Computed values

crystal & space group & theory & calculated band gap [eV] \\
\hline
MnFe$_{3}$P$_{4}$O$_{16}$ & Pmn2$_{1}$ & hybrid DFT (HSE06) & 3.16 \\
SrAlH5 & Pbcm & hybrid DFT (HSE06) & 3.85 \\
WNb$_{2}$O$_{7}$F & Cmmm & hybrid DFT (HSE06) & 0.16 \\
Ag$_{3}$Sb$_{4}$F$_{24}$ & I$\bar{4}$3d & hybrid DFT (HSE06) & 0.00 \\
W$_{2}$AlTlO$_{8}$ & P$\bar{3}$m1 & DFT (r2SCAN) & 5.18 \\
orthorhombic BaCuPo₂O₇ & Ama2 & hybrid DFT (HSE06) & 1.67 \\
SnPbCd$_{2}$Rb$_{4}$ & Amm2 & hybrid DFT (HSE06) & 0.44 \\
Pt$_{3}$MgY$_{2}$Ge$_{4}$ & P$\bar{4}$m2 & DFT (r2SCAN) & 0.00 \\
TiHf$_{5}$ & Imm2 & DFT (r2SCAN) & 0.00 \\
ZrNiP2 & P4/nmm & hybrid DFT (HSE06) & 0.00 \\
Ca2ScHfP4 & P2/m & DFT (r2SCAN) & 0.00 \\
Ni$_{2}$KCsCl$_{8}$ & R$\bar{3}$ & r2SCAN+U+rVV10 & 1.62 \\